First-principles data

## BH on Ru(0001), in-plane cell area 1.02 nm²
rev-vdW-DF2 results
E_f per adsorbate at 1.0 nm⁻² (average, referenced to BH₃(g) and H₂(g)): -1.72 eV
E_f per adsorbate at 5.9 nm⁻² (average, referenced to BH₃(g) and H₂(g)): -2.06 eV
E_f per adsorbate at 11.8 nm⁻² (average, referenced to BH₃(g) and H₂(g)): -1.93 eV
E_f per adsorbate at 15.7 nm⁻² (average, referenced to BH₃(g) and H₂(g)): -1.84 eV
E_f per adsorbate at 16.7 nm⁻² (average, referenced to BH₃(g) and H₂(g)): -1.81 eV
E_f per adsorbate at 17.7 nm⁻² (average, referenced to BH₃(g) and H₂(g)): -1.78 eV

## adlayer of Cp on Si-terminated CoSi₂(111), in-plane cell area 1.12 nm²
RPBE//rev-vdW-DF2 results
remark: not checked against measurements; the surface itself rearranges; the thin slab's top layer has slid
E_f per adsorbate at 3.6 nm⁻² (average, referenced to CH₄(g) and H₂(g)): 7.28 eV
E_f per adsorbate at 5.4 nm⁻² (average, referenced to CH₄(g) and H₂(g)): 7.75 eV

## adlayer of N atoms on Mo/Si-terminated t-MoSi₂(110), in-plane cell area 1.25 nm²
r2SCAN+rVV10//rev-vdW-DF2 results
remark: not checked against measurements
E_f per adsorbate at 0.8 nm⁻² (average, referenced to N₂(g)): -1.59 eV
E_f per adsorbate at 2.4 nm⁻² (average, referenced to N₂(g)): -1.44 eV

## Al(CH₃) on Ir(211), in-plane cell area 1.09 nm²
rev-vdW-DF2 results
remark: not checked against measurements; a forced packing, past saturation
adsorbate formation energy averaged over the layer, 11.9 nm⁻², with chemical potentials set by Al(s), CH₄(g) and H₂(g): -1.09 eV
adsorbate formation energy averaged over the layer, 12.8 nm⁻², with chemical potentials set by Al(s), CH₄(g) and H₂(g): -0.86 eV

## BH on Mo(110), in-plane cell area 1.12 nm²
RPBE//rev-vdW-DF2 results
E_f per adsorbate at 22.3 nm⁻² (average, referenced to BH₃(g) and H₂(g)): -1.16 eV

## an adlayer of RhCp on Rh(111), 1.01 nm² cell
r2SCAN+rVV10//rev-vdW-DF2 results
remark: not checked against measurements; the slab's lower magnetic state isn't used
adsorbate formation energy averaged over the layer, 1.0 nm⁻², with chemical potentials set by Rh(s), CH₄(g) and H₂(g): 5.62 eV
adsorbate formation energy averaged over the layer, 2.0 nm⁻², with chemical potentials set by Rh(s), CH₄(g) and H₂(g): 5.66 eV
adsorbate formation energy averaged over the layer, 3.0 nm⁻², with chemical potentials set by Rh(s), CH₄(g) and H₂(g): 5.62 eV
adsorbate formation energy averaged over the layer, 4.0 nm⁻², with chemical potentials set by Rh(s), CH₄(g) and H₂(g): 5.72 eV

## Co(0001) surface with a cyclopentadienyl adlayer, in-plane cell area 1.33 nm²
r2SCAN+rVV10//rev-vdW-DF2 results
remark: not checked against measurements
E_f per adsorbate at 0.8 nm⁻² (average, referenced to CH₄(g) and H₂(g)): 4.93 eV

## adlayer of Me-amd on Ni/Si-terminated NiSi(111), 1.54 nm² cell, Me-amd: N,N'-dimethylacetamidinate
optB88-vdW//rev-vdW-DF2 results
remark: not checked against measurements; a forced packing, past saturation
average formation energy per adsorbate at a coverage of 4.5 nm⁻², relative to gas-phase CH₄, NH₃ and H₂: 3.72 eV

## an adlayer of N(CH3)2 on Si-terminated C54-TiSi2(111), 1.36 nm² cell
r2SCAN+rVV10//rev-vdW-DF2 results
remark: not checked against measurements; the surface itself rearranges
average formation energy per adsorbate at a coverage of 5.9 nm⁻², relative to gas-phase CH₄, NH₃ and H₂: 1.77 eV

## an adlayer of atomic O on Sc/Si-terminated ScSi(010) (axes c < a < b), 1.16 nm² cell
r2SCAN+rVV10//rev-vdW-DF2 results
remark: not checked against measurements; lies above a mixture of thinner and denser layers in rev-vdW-DF2; the program warned about an electronic state
E_f per adsorbate at 5.2 nm⁻² (average, referenced to O₂(g)): -4.24 eV
E_f per adsorbate at 6.9 nm⁻² (average, referenced to O₂(g)): -4.31 eV

## an adlayer of N(CH3)2 on Si-terminated TaSi2(10-12), 1.53 nm² cell
RPBE//rev-vdW-DF2 results
remark: not checked against measurements; the surface itself rearranges; a forced packing, past saturation; may be far too high, as forms that rebuild the surface were set aside
average formation energy per adsorbate at a coverage of 7.9 nm⁻², relative to gas-phase CH₄, NH₃ and H₂: 4.16 eV